Computed values

rev-vdW-DF2 predicts that AlMe3 adsorbed on TiN(111), with a full layer of O in the places of the next N, and H on one O in three (1.08 intact molecules per nm²) (remark: not checked against measurements; an idealized termination) has an E(adsorbate/surface) − E(surface) − ½E(Al2Me6) of -1.02 eV. r2SCAN+rVV10//rev-vdW-DF2 predicts that the elementary step CH2C(C)O* + * → CHC(C)O* + H* on Mo(111) (remark: the same calculation in rev-vdW-DF2 missed its lab check) has an activation barrier relative to the adsorbed reactant of 0.91 eV. binary-encounter-Bethe (BEB) theory on Hartree-Fock orbitals with an ωB97M-V threshold gives gaseous Zr(OtBu)3 (name: tris(tert-butoxo)zirconium) (remark: not checked against measurements; Hartree-Fock's electronic state may differ from DFT's) an electron-impact total ionization cross section (TICS) at 8 eV of 0.594 Å², an electron-impact total ionization cross section (TICS) at 10 eV of 1.05 Å², an electron-impact total ionization cross section (TICS) at 12 eV of 1.64 Å², an electron-impact total ionization cross section (TICS) at 15 eV of 4.31 Å², an electron-impact total ionization cross section (TICS) at 20 eV of 12.7 Å² and an electron-impact total ionization cross section (TICS) at 30 eV of 25.5 Å². r2SCAN+rVV10 gives the reaction SiH2Cl* + H* → SiH2* + HCl(g) (elimination from an adsorbed fragment; the group's Cl leaves with the other site's H, and its Si atom bonds to that site) at neighbouring atoms of two dimers in one row (Si-SiH2Cl and Si-H) on otherwise H-terminated Si(001)-(2×1) (in-plane supercell area 2.36 nm²) (remark: not checked against measurements) a barrier height with respect to the start of the path of 2.87 eV, an E_a,rev (from adsorbed products) of 0.98 eV and an overall barrier height, largest energy difference between any state and a later, higher one, counting desorption of 2.87 eV. r2SCAN+rVV10 + transition-state theory with a kT/h prefactor gives a regular C-C bond near the SiO2/4H-SiC interface (polar faces, model 4) (1.1 Å into the 4H-SiC from interface 1, the Si face, (0001), of 4H-SiC against SiO2, total charge 0, reaction: C-C + HCl → C-Cl + H-C) (remark: one path at one site in one model; not checked against measurements) a log10(k_forward [s⁻¹]), ZPE included, at 125 °C of -44.1 and a log10(k_forward [s⁻¹]), ZPE included, at 400 °C of -20.6. HSE06 (partly with r2SCAN force constants) + T-matrix and Boltzmann transport predicts that Fe at the C position in 3C-silicon carbide (uncharged defect, iron relaxed away from the ideal site, effectively an interstitial with an adjacent vacancy) (remark: the same calculation in r2SCAN missed its lab check; may not be converged in the phonon mesh; rough, as it's largely extrapolated to long waves; from a small supercell, whose images affect the defect strongly) has a κ_lat(300 K) at a defect concentration of 1×10²¹ cm⁻³ of 66.9 W m⁻¹ K⁻¹. r²SCAN gives HfO2 (polar orthorhombic, Pca2_1) with Zr on 50% of cation sites, dopants filling adjacent cation planes in turn, the planes perpendicular to the orthorhombic c axis of the polar phase (tetragonal-phase-mediated homogeneous ferroelectric switching, Hf16Zr16O64 supercell, zero external stress) (remark: the same calculation in r2SCAN+rVV10 missed its lab check; real films switch at far lower fields) an intrinsic coercive field for forward switching, from the steepest slope of the energy path of 14.0 MV/cm and an E_c,int from the path's maximum slope, backward direction of 14.1 MV/cm. PBEsol predicts that the band of the bend of OH bonded to two Al (the highest in wavenumber of 5 such; one mode per cell) at the reacting site after the step O-H* + MoCl5 → O-MoCl4* + HCl on OH-terminated α-Al2O3(0001) with 15.3 bridging OH nm⁻² (1.4 nm² per periodic cell) (remark: not checked against measurements; the product may have lower forms) has a surface-normal component of the infrared intensity per cell of 1.0 km/mol.